Calculated properties

Crystal  System  Theory  Remark  Result
SiMe3(NHSiMe3) adsorbed on hydroxylated rutile SnO2(110), with 4.7 terminal OH and 4.7 bridging OH per nm²  coverage 0.78 × 10¹⁴ cm⁻², molecular state  ωB97M-V//r²SCAN+rVV10  not checked against measurements; depends on the slab's thickness  adsorption energy, negative when adsorption is favourable -0.83 eV
aluminum (111) surface, bare before adsorption, with 14.5 × 10¹⁴ Cl atoms/cm² adsorbed  reaction Cl(g) → Cl(surface), 0.83 nm² surface cell  RPBE//r²SCAN+rVV10  r2SCAN+rVV10 missed its lab check; a rebuilt layer, which a real surface needn't reach  average reaction energy from zero to this coverage -3.14 eV